We ran ωB97M-V//ωB97X-D3(BJ) on the gas-phase dissociative electron attachment e⁻ + Mo(NtBu)2Cl → Mo(NtBu)Cl + NtBu⁻ (remark: not checked against measurements) and found that its reaction threshold energy from thermochemistry at 0 K is 4.03 eV.
When F⁻ formation from gaseous C₂F₅ by electron-induced ion-pair dissociation, leaving CF₃CF⁺ (parent molecule: pentafluoroethyl radical) is calculated with ωB97M-V//ωB97X-D3(BJ) (remark: not checked against measurements), the reaction threshold energy from thermochemistry at 0 K is 11.76 eV.